Calculated properties

crystal	system	theory	remark	segregation energy from an interstitial site in bulk Rh (negative if bound) (most stable site) [eV]
N at a Σ = 5 (001) twist boundary in fcc Rh	one solute atom per 0.72 nm²	RPBE	the same calculation in r2SCAN missed its lab check	-0.71